We ran PET-OMat-S (machine-learned potential) on the (10-10) surface of Sc2Pd3Al [P-3m1] (3.9 Å film) and found that its surface energy is 1.34 J/m2.

We ran DFT (r2SCAN) on neutral Vac_Te (6-fold site) in La4Te7 [Cmm2] (33-atom cell) and found that its mean outward shift of the defect site's first shell of neighbours is -0.010 Å and its largest shift of a host atom is 0.342 Å.

When neutral S_W in K3WS4 [I-43m] (32-atom cell, from the pure elements) is calculated with hybrid DFT (HSE06) (remark: doubtful: it includes the strain energy of another functional's geometry), the formation energy is 2.89 eV.

When Ti3Nb2VN6 [Pmm2] is calculated with r²SCAN+D3(BJ)-ATM, the density of states within about 0.4 eV of the Fermi level is 0.484 states/eV per atom.

We ran vdW-DF2 on the (100) surface plane of Ta2SnSe4 [Imm2] (8.5 Å film) (remark: doubtful: it includes the strain energy of another functional's geometry) and found that its surface energy is 0.50 J/m2.

When Si_P (next to 2 Nb and 4 Ta) in TaNbAsP [P1] (1 in 12) is calculated with hybrid DFT (HSE06), the computed gap between filled and empty levels is 0.000 eV.

When Ag2SiS3 [Cmc21] is calculated with DD-r²SCANH, the median energy of the optical transitions is 7.148 eV.

When N_O (next to 1 W) in tungsten trioxide [P63cm] (1 in 18) is calculated with hybrid DFT (HSE06), the lattice constant a is 7.386 Å, the lattice constant c is 7.693 Å, the mean distance from the doped site to its nearest neighbour is 1.859 Å and the change in volume per atom is 0.917 %.